Crystal & Symmetry & Theory & Remark & Alloy formation enthalpy from the R-3m parent compounds AgCu3O2 and KCu3O2 [meV/atom] \\
\hline
AgCu6KO4 & R-3m, rhombohedral & PW91 & doubtful: it includes the strain energy of another functional's geometry & 23.53 \\